Simulation summary

crystal	space group	method	bulk modulus [GPa]
La3PdNi2	P4/mmm	DFT-r2SCAN	70